First-principles data

Compound	Case	Functional	Remark	Result
Si(111) with one CH3 on each top-layer Si atom	one impact of a neutral 25 eV Ar atom, incident along the normal, on a line that passes 1.03 Å from H 2.3 Å above the top and 1.30 Å from H 2.3 Å above the top, slab at 0 K	r2SCAN molecular dynamics	one trajectory, not a mean	Ar projectile depth at deepest penetration (from the topmost host atom, positive downward) 2.28 angstrom; minimum projectile–C separation during the impact 2.16 angstrom; minimum projectile–H separation during the impact 1.64 angstrom; minimum projectile–Si separation during the impact 1.97 angstrom; largest kinetic energy acquired by a recoiling Si atom of the target 1.26 eV; largest kinetic energy acquired by a recoiling C atom of the target 2.39 eV
O/Mo(110) (2×1), θ = 0.5 ML, threefold-hollow adsorption	one impact of a neutral 35 eV Ar atom, incident along the normal, on a line that passes 0.97 Å from Mo 0.1 Å below the top and 1.70 Å from Mo at the top, slab at 0 K	r2SCAN molecular dynamics	one trajectory, not a mean	Ar projectile depth at deepest penetration (from the topmost host atom, positive downward) -0.68 angstrom; minimum projectile–Mo separation during the impact 1.57 angstrom; minimum projectile–O separation during the impact 2.48 angstrom; largest kinetic energy acquired by a recoiling Mo atom of the target 10.86 eV; largest kinetic energy acquired by a recoiling O atom of the target 0.42 eV